Computed values

The Pt_Sn defect in rutile SnO₂ (charge +1, spin 1/2, about D2h symmetry, nucleus: Sn with 6 O at 2.06 to 2.08 Å, 3.2 Å from the atom with the most spin, mean of 2 alike) was studied in HSE06 (remark: the isotropic part lacks core polarization), where its isotropic ¹¹⁹Sn hyperfine coupling a equals 24.3 MHz and its axial ¹¹⁹Sn hyperfine coupling b (A∥ = a + 2b) equals 0.34 MHz.